[LDA] Mn3Co3Pt2 (No. 99), -2% biaxial strain in the (001) plane (remark: not the ground state): density of electronic states g(E) within roughly 0.2 eV on either side of the Fermi level = 1.429 states/eV per atom, spin polarization near EF = -12.80 %, max. atomic spin moment ms = 3.176 μ_B